Simulation summary

compound & case & theory & remark & result \\
\hline
hcp Ru(0001)/12.3 C atoms per nm²/hcp Ru(0001) junction & stacking from bottom to top, close-packed rows parallel & r²SCAN & an idealized interface & areal Bader charge density of the C -9.5 e/nm² \\
a-SiO2 slab with 4.1 surface OH per nm² & reaction C5H9O2* + H* → tBuCOOH at a full inhibitor layer of pivalic acid (bound by tBuCOOH + OH* → C5H9O2* + H2O; 2.8 per nm²), lateral cell area: 1.45 nm² & HSE06-D3(BJ)//r²SCAN+rVV10 & r2SCAN+rVV10 missed its lab check on layers' densities and losses; one patch of a glass that a learned potential made; the slab has a lower form & reaction energy before product desorption 1.16 eV; energy change of reaction, with the gaseous product released from the surface 1.99 eV; gaseous product desorption energy 0.82 eV \\
clean (111) facet of Cu & reaction [C4H10N]* + Ru(EtCp)2 → EtCp* + [C4H10N]Ru(EtCp) (Ru(EtCp)2 = bis(ethylcyclopentadienyl)ruthenium) at a full inhibitor layer of butylamine (bound by BuNH2 → C4H10N* + ½ H2; 6.1 per nm²), lateral cell area: 1.48 nm² & r²SCAN+rVV10 & not checked against measurements; a surface atom is drawn up, over an unknown barrier; an inhibitor lifts off the surface, over an unknown barrier; from a constrained structure, not a true saddle & E_TS relative to the separated reactants 5.73 eV; energy barrier with respect to the adsorbed state 6.15 eV \\
Gd,Ga-codoped polar orthorhombic (Pca2_1) Hf0.5Zr0.5O2 with Gd on 3.12% and Ga on 3.12% of the cation sites and compensating vacancies on 1.56% of the O sites & 0 GPa, one Hf15Zr15GdGaO63 quasirandom supercell, spatially uniform +P to −P switching, cross-plane oxygen motion through Pbcm & LDA & not checked against measurements & ferroelectric switching barrier 132.1 meV per formula unit; energy difference between the reversed and initial states at fixed dopant positions 5.7 meV per formula unit; P_s along c (ΔP/2) 67.7 μC/cm² \\
N on O's site in amorphous InGaZnO4 of low density (5.24 g/cm³) & at an O site originally bonded to Ga at 1.86 Å, Ga at 1.90 Å, Zn at 2.03 Å, Zn at 2.27 Å, Fermi level at the conduction band minimum, against ½N2 and ½O2 & DD-PBE0 & a learned potential made the glass; not checked against measurements, and a related check on crystals missed; a single hole may be bound too weakly; one site in one model & defect formation energy, q = 0 4.70 eV \\
In-Ga-O in the amorphous phase (In:Ga at. ratio 2:1) & O atom (bonded to 4 In; to 5 In without the defect; 2.65 Å from the defect) at an O vacancy holding two H (charge 0; as two H on metals; the missing O was bonded to 4 In; nearest metals In at 2.1 Å, In at 2.2 Å, In at 2.6 Å, In at 2.6 Å and In at 3.5 Å) & r²SCAN & not checked against measurements; a learned potential made the glass; with the core hole its sign may differ & initial-state O 1s core-level binding energy shift relative to the O average in the defect-free film 0.02 eV; initial-state O 1s core-level binding energy shift relative to the same atom in the defect-free structure 0.03 eV \\
Cu2O(100) with 5.6 bridging OH per 100 Å² (model for the native oxide on copper) & reaction Ru(tmm)(CO)3 → Ru(tmm)(CO)2* + CO (Ru(tmm)(CO)3 = tricarbonyl(trimethylenemethane)ruthenium) at a full inhibitor layer of acetic acid (bound by AcOH + OH* → C2H3O2* + H2O; 5.6 per nm²), less one molecule per cell,, lateral cell area: 1.43 nm² & optB88-vdW//r²SCAN+rVV10 & not checked against measurements & E_TS relative to the separated reactants 1.62 eV; energy barrier with respect to the adsorbed state 2.48 eV; inhibitor-induced shift in transition-state energy (inhibited minus uninhibited surface, each at its best site) 0.96 eV; reaction energy to the adsorbed products, relative to the separated reactants 1.53 eV; reaction energy from the separated reactants to the separated products 1.45 eV \\
the reaction CCCC* → CCC* + C* on Ir(111) & - & optB88-vdW//rev-vdW-DF2 & not checked against measurements & energy of reaction with all species adsorbed separately -0.32 eV \\